First-principles data

ZrRu3C (space group Pm-3m) by r2SCAN → unit-cell parameter a 4.072 angstrom, D_calc 9.995 g cm⁻³, mean distance to the closest neighbouring atom 2.205 angstrom